Simulation summary

formula; system; method; Ca-I distance (center to ligand) [Å]; I-Ca-I angle [degrees]
gaseous CaI2; name: calcium diiodide; ωB97X-D3(BJ); 2.781; 180